Simulation summary

An In atom (bonded to 5 O; 3.75 Å from the defect) at an O vacancy (charge 0; the missing O was bonded to 2 Ga and 1 Zn; nearest metals Ga at 2.1 Å, Ga at 2.4 Å, Zn at 2.6 Å, In at 3.6 Å and In at 3.6 Å) in low-density amorphous structure of InGaZnO4 at 4.75 grams per cubic centimetre was studied in r2SCAN (remark: not checked against measurements; a learned potential made the glass; with the core hole its sign may differ), where its initial-state In 1s core-level shift (CLS) from the mean In binding energy in the defect-free film equals 0.39 eV and its In 1s BE shift (initial state only, same atom, defective minus pristine) equals 0.05 eV. An In atom (neighbours O at 2.06, 2.08, 2.11 and 2.32 Å; H at 1.85 Å; nearest metal Ga at 3.14 Å; 1.84 Å from the defect) at an O vacancy holding one H (charge -1; as H on metal; the missing O was bonded to 4 In; nearest metals In at 1.9 Å, In at 2.4 Å, In at 2.7 Å, In at 2.9 Å and In at 3.5 Å) in amorphous oxide with a metal composition of In:Ga:Zn = 2:1:1 was studied in r2SCAN (remark: not checked against measurements; a learned potential made the glass; it may ionize in a larger cell; metals trap two of the electrons, and in HSE06 such forms are almost never as stable as charge +1; without the cell's charged background, about 0.2 eV higher per unit of positive charge; with the core hole its sign may differ), where its initial-state In 1s core-level shift (CLS) from the mean In binding energy in the defect-free film equals 0.30 eV and its In 1s BE shift (initial state only, same atom, defective minus pristine) equals 0.44 eV.